First-principles data

[HSE12s] La2O3 (R-3, no. 148): calculated largest energy gap near the Fermi level = 5.139 eV, calculated energy gap between occupied and unoccupied states = 5.139 eV; vs measured: La2O3 (P-3m1): band gap 6.0 eV (indirect, approximate)
[DFT (r2SCAN)] Ga5Ba5Si (P-6m2, no. 187) (remark: doubtful): density of states N(E) averaged over approximately E_F ± 0.4 eV = 0.336 states/eV per atom
[optPBE-vdW] NiPt2Fe (P4mm, no. 99): density of states N(E) averaged over approximately E_F ± 0.4 eV = 1.224 states/eV per atom, spin polarization ratio near the Fermi energy = -30.34 %, highest spin magnetic moment among all atomic sites = 2.858 μ_B
[DFT-PBEsol] WUB4 (Cmmm, no. 65), Hf on the U site, site fraction 1/4: density of states N(E) averaged over approximately E_F ± 0.4 eV = 0.683 states/eV per atom
[DFT-PBEsol] Zn2AgAu2Sr (P-3m1, no. 164), neutral native Au interstitial, 36-atom supercell: density of states N(E) averaged over approximately E_F ± 0.4 eV = 0.371 states/eV per atom
[DFT-PBEsol] (10-10)-oriented Ag5Au surface (P-62m, no. 189), 8.6 Å thick film: electron work function = 4.32 eV
[GW (G0W0@HSE06)] tetragonal perovskite TiSnO3 (P4mm, no. 99): median photon energy of the optical transitions = 8.055 eV
[rMS-RPBEl] Ir3TiHfSc2 (Cm, no. 8): density of states N(E) averaged over approximately E_F ± 0.4 eV = 0.402 states/eV per atom